Calculated properties

1. hexagonal La6RhZn2 (#189), neutral O at an interstitial site, 27 atoms per supercell, pure elements as reference: MACE-MPA-0 (machine-learned potential) defect formation enthalpy ΔH_f -5.3 eV
2. Ca2VO3 (Immm), neutral O vacancy (site 2 of 2), 36-atom cell, from the pure elements: r2SCAN defect formation enthalpy ΔH_f 6.6 eV